First-principles data

Compound	Case	Method	Remark	Result
amorphous oxide with a metal composition of In:Ga:Zn = 4:2:3	O atom (bonded to 3 In and 1 Zn; 3.43 Å from the defect) at interstitial H (charge -1; as a hydroxyl; nearest metals Ga at 2.4 Å, Zn at 2.5 Å, Ga at 2.8 Å, Ga at 2.9 Å and In at 3.0 Å)	r2SCAN meta-GGA	such values missed their lab check; a learned potential made the glass; it may ionize in a larger cell; metals trap two of the electrons, and in HSE06 such forms are almost never as stable as charge +1; includes a lasting rearrangement of the glass	quadrupole coupling C_Q of ¹⁷O 2.07 MHz; field-gradient asymmetry η 0.55
non-crystalline InGaZnO4	O atom (neighbours Ga at 1.87 Å (which has 4 O), Ga at 1.87 Å (4 O), In at 2.11 Å (5 O); 2.53 Å from the defect) at an O vacancy holding one H (charge +1; as H on metal; the missing O was bonded to 3 In and 1 Ga; nearest metals In at 2.1 Å, In at 2.2 Å, Ga at 2.3 Å, In at 2.3 Å and Ga at 3.3 Å)	r2SCAN meta-GGA	such values missed their lab check; a learned potential made the glass	quadrupole coupling C_Q of ¹⁷O 6.33 MHz; field-gradient asymmetry η 0.10
a-InGaO (In:Ga = 1:2)	O atom (bonded to 2 In and 2 Ga; 3.23 Å from the defect) at interstitial H (charge -1; as H on metal; nearest metals In at 1.8 Å, In at 2.0 Å, Ga at 2.8 Å, In at 3.0 Å and In at 3.6 Å)	HSE06 on r2SCAN geometries	such values missed their lab check; a learned potential made the glass; usually not the lowest form at this charge; includes a lasting rearrangement of the glass	quadrupole coupling C_Q of ¹⁷O 2.96 MHz
amorphous oxide with a metal composition of In:Ga:Zn = 2:1:1	O atom (bonded to 2 In, 1 Ga and 1 Zn; 3.58 Å from the defect) at interstitial H (charge +1; as a hydroxyl; nearest metals In at 2.6 Å, In at 2.8 Å, In at 2.8 Å, In at 3.0 Å and Ga at 3.1 Å)	LAK on r2SCAN geometries	such values missed their lab check; a learned potential made the glass	quadrupole coupling C_Q of ¹⁷O 4.59 MHz
amorphous oxide with a metal composition of In:Ga:Zn = 3:1:1	O atom (neighbours Ga at 1.88 Å (which has 4 O), In at 2.10 Å (4 O), In at 2.12 Å (5 O); 2.56 Å from the defect) at an O vacancy (charge +2; the missing O was bonded to 3 In; nearest metals In at 2.6 Å, In at 2.6 Å, In at 2.7 Å, In at 3.1 Å and In at 3.5 Å)	HSE06 on r2SCAN geometries	such values missed their lab check; a learned potential made the glass	quadrupole coupling C_Q of ¹⁷O 5.86 MHz; field-gradient asymmetry η 0.26
amorphous oxide with a metal composition of In:Ga:Zn = 3:1:2	O atom (bonded to 3 In and 1 Zn at 1.97 to 2.35 Å), defect-free, melt-quenched sample 5	r2SCAN with semicore states	such values missed their lab check; a learned potential made the glass	quadrupole coupling C_Q of ¹⁷O -1.30 MHz
a-InGaO (In:Ga = 3:1)	O atom (of a hydroxyl; neighbours In at 2.21 Å (which has 6 O), In at 2.25 Å (6 O), In at 2.41 Å (7 O); H at 0.973 Å; 0.97 Å from the defect) at interstitial H (charge +1; as a hydroxyl; nearest metals In at 2.7 Å, In at 2.8 Å, In at 2.8 Å, Ga at 3.0 Å and In at 3.2 Å)	r2SCAN meta-GGA	such values missed their lab check; a learned potential made the glass; includes a lasting rearrangement of the glass	quadrupole coupling C_Q of ¹⁷O -6.15 MHz; field-gradient asymmetry η 0.16
amorphous In-Ga-Zn oxide (In:Ga:Zn = 1:3:2)	O atom (bonded to 2 In and 1 Zn at 2.05 to 2.22 Å), defect-free, quenched sample 7	HSE06 on r2SCAN geometries	such values missed their lab check; a learned potential made the glass	quadrupole coupling C_Q of ¹⁷O 5.49 MHz